- Mn2NiS2Se (P3m1), -2% biaxial strain in the (11-20) plane: PBEsol strain perpendicular to the (11-20) plane 1.565 %